Simulation summary

At the GGA-PBEsol level, InBSb2 [P3m1] shows a formation energy from the elements of 0.34 eV per atom.

According to r²SCAN+D3(BJ), TaSn$_{3}$S$_{4}$Te$_{4}$ [Pm, no. 6] has a mass density of 5.440 g/cm^3, an avg. NN distance r$_{NN}$ of 2.628 Å, a cell parameter a of 6.685 Å, a lattice parameter b of 3.737 Å, a c-axis length of 14.37 Å and an angle between the a and c axes of the conventional cell of 90.56 degrees.

At the GGA-PBEsol level, Mg2SnHgSe4 [C2/m] shows an atomic volume of 22.6 Å^3/atom.

According to HSE, Cd2Hg2Te3S [P1] (-2% uniaxial strain along [001]) has a calculated VBM–CBM gap of 0.70 eV.